Simulation summary

Experimentally, unstrained SiC (15R, R3m) has a highest zone-centre phonon of 965 cm⁻¹ (Raman). non-SCC DFTB (tight binding) gives 15R-SiC in R3m (-0.8% uniaxial strain along [11-20]) (remark: without LO-TO splitting) a highest zone-center phonon of 810 cm⁻¹.
GGA-PBEsol gives Hf2FeCu in Fm-3m an elastic constant C12 of 131.6 GPa, an elastic constant C44 of 58.36 GPa, a largest spin moment on one atom of 0.542 μB, a Poisson's ratio (Hill average) of 0.355, a longitudinal speed of sound in a polycrystal of 4.255 km/s and a transverse speed of sound in a polycrystal of 2.019 km/s.
GGA-PBEsol gives Al1 Co3 Ga2 in P4/mmm a lattice constant a of 2.837 Å, a lattice constant c of 8.484 Å, a density of 8.347 g/cm³ and a mean distance to the nearest neighbour of 2.451 Å.
HSE predicts that Ti2InC MAX phase (under uniaxial strain of -0.75% in the [0001] direction) has a density of states within about 0.2 eV of the Fermi level of 0.220 states/eV per atom, an energy relative to the unstrained cell of 0.728 meV/atom and a uniaxial stress, positive in tension of -1.998 GPa.
r2SCAN+D3(BJ) gives B1 I3 in P63/m (under 6 GPa) a lowest optical phonon at the zone centre (negative if imaginary) of 52.03 cm⁻¹.
r²SCAN gives ordered In0.125Ga0.875As in R3m a lowest optical phonon at the zone centre (negative if imaginary) of 30.24 cm⁻¹, a mean lattice thermal conductivity at 300 K of 22.42 W/(m K), a lattice thermal conductivity across the c axis at 300 K of 25.72 W/(m K), a lattice thermal conductivity along the c axis at 300 K of 15.80 W/(m K) and a mean lattice thermal conductivity at 300 K with a single isotope of each element of 22.78 W/(m K).
GGA-PBEsol gives Al1 Hf4 N2 Zn1 in P-6m2 a formation energy of -1.1 eV per atom.
AM05 predicts that ordered Mg0.8Zn0.2Te in R3m has a theoretical smallest direct gap of 1.581 eV.
PBEsol+DMFT gives Bi1 Ni1 Se1 in Pmn21 a largest lasting moment of a d shell in the paramagnet of 0.142 μB, a largest instantaneous moment of a d shell of 1.011 μB and a mass enhancement of the quasiparticles of 1.339.
optB88-vdW predicts that Al1 Cu1 Mg1 S4 Zn1 in I-4 has a formation energy of -1.2 eV per atom.
HISS predicts that Cu2 Ga2 Ge1 in P-3m1 (using the Rh2Ga2Ge cell parameters) has a theoretical band gap of 0.0 eV.
HSE gives Hf1 O4 Zn2 in C2/m (-0.5% equibiaxial strain in (010)) a theoretical band gap of 4.6 eV.
As measured, unstrained Si1 Ta2 (I4/mcm) has a band gap of 0 eV (metallic, no gap). OFR2 predicts that Si1 Ta2 in I4/mcm (+1.2% equibiaxial strain in (110)) has a theoretical band gap of 0.0 eV.
MS1 predicts that ordered Hf0.5Ti0.5Ni2 in F-43m has a volume of 13 Å³ per atom.
r²SCAN gives Hf2ZnIn in P4/mmm a density of states within about 0.2 eV of the Fermi level of 0.778 states/eV per atom, a mean Fermi velocity of 3.401 10⁵ m/s, a Drude plasma energy (mean over directions) of 4.124 eV, a Drude plasma energy (in the basal plane) of 4.591 eV, a resistivity times mean free path, ρλ (mean over directions) of 12.79 10⁻¹⁶ Ω m² and a resistivity times mean free path, ρλ (in the basal plane) of 10.81 10⁻¹⁶ Ω m².
LDA gives Hf1 Te2 in P63mc a density of states within about 0.2 eV of the Fermi level of 0.330 states/eV per atom.